First-principles data

- AlNaSe4Si in I-4, same cell size and shape as AgAlSiSe4: optB88-vdW calculated band gap E_g 2.5 eV
- O4Pt3 in Pm-3n, -1.5% [001] uniaxial strain: r²SCAN E(ε) − E(0) 2.013 meV per atom, longitudinal stress in uniaxial tension (+) or compression (−) -3.289 GPa
- NiIrCu6 in P4/mmm, +2% biaxial strain in the (001) plane, other dimensions held: LDA electronic density of states near the Fermi level (within about 0.2 eV) 0.737 states/eV per atom
- C4MoTa3 in Pm-3m: MS2 formation energy per atom -0.4 eV/atom
- Cu3Pd3Sn2 in Pmmm: PET-OMat-S (machine-learned potential) minimum optical phonon frequency ω_min at the Γ point (imaginary modes negative) 66.78 cm^-1
- Al9NiRu2Ta4 in P4mm, -1.5% (001) biaxial strain: LDA electronic density of states near the Fermi level (within about 0.4 eV) 0.672 states/eV per atom
- K2GeBr4 in I4/mmm: HSE06 electron effective mass 0.20 mₑ
- AgAlGeO4 in I-4: MACE-MPA-0 (machine-learned potential) volume 15 Å3/atom